Calculated properties

We ran hybrid DFT (HSE06) on a Sr_{Hf}-Cuᵢ pair in monoclinic HfO₂ (charge 0, spin 1/2, about C1 symmetry, nucleus: Cu with 4 O at 1.90 to 1.93 Å and 2 Hf at 2.55 Å, part of the defect and with the most spin) and found that its Voronoi spin population of the atom is 0.633 electrons, its spin-up minus spin-down s occupation in the atom's PAW sphere is -0.001 electrons, its p-orbital spin population in the atom's PAW sphere is -0.006 electrons and its d-orbital spin population in the atom's PAW sphere is 0.655 electrons.